monoclinic SrGe2O5 (space group C2/c), (011)-oriented surface, O-terminated, with O, O and SrO beneath
functional: r²SCAN
energy of occupied surface states above the valence band maximum: 0.25 eV
mean tensile surface stress (τ11 + τ22)/2: 0.0 N/m